* HfIrSn (space group F-43m): SCAN formation energy -0.90 eV/atom
* rhombohedral ordered Mg0.8Zn0.2Se (space group R3m): DFT (PBEsol) formation energy -1.09 eV/atom
* rhombohedral ordered In0.4Al0.6P0.6As0.4 (space group R3m): r2SCAN meta-GGA formation energy -0.54 eV/atom
* rhombohedral ordered GaP0.6Sb0.4 (space group R3m): optB86b-vdW (remark: doubtful: it includes the strain energy of another functional's geometry) formation energy -0.22 eV/atom